Computed values

crystal	symmetry	case	method	remark	result
CaB2ZrS3O3	P1	-	WC	-	theoretical electronic band gap 1.98 eV
LaNiN	P42/mmc	-	r²SCAN	-	a 3.690 Å; c 7.247 Å; mass density 7.122 g cm⁻³; mean NN distance 2.092 Å
InHgF3	Pm-3m	-	PET-MAD-S 1.6 (machine-learned potential)	-	formation energy -1.60 eV atom⁻¹
PdAg	P-6m2	-	optB88-vdW	-	V/N 16.3 Å³/atom
Ti2Cu	P21/m	-	r²SCAN	-	electronic density of states near the Fermi level (within about 0.2 eV) 1.070 states/eV per atom
RbB3S5	P1	at the lattice parameters of KB3S5	r²SCAN	-	ε(0) 5.6
Sr2OI2	Ibam	biaxially strained by -1% in the (100) plane	r²SCAN	-	ε(0) 10.0
CS2	Cmce	P = 6 GPa	rVV10	-	V/N 18.7 Å³/atom
EuInAlGe2	P3m1	-	GGA-PBEsol	doubtful	electronic density of states near the Fermi level (within about 0.2 eV) 0.774 states/eV per atom
Hf2SnNbSe8	P3m1	-	vdW-DF-cx	doubtful: it includes the strain energy of another functional's geometry	formation energy -0.94 eV atom⁻¹
HfZr2Se3Te3	P3m1	P = 1.5 GPa	r²SCAN+D3(BJ)	-	theoretical electronic band gap 0.00 eV
CuPd2Sn	Fm-3m	-	PBEsol+D3(BJ)-ATM	-	formation energy -0.46 eV atom⁻¹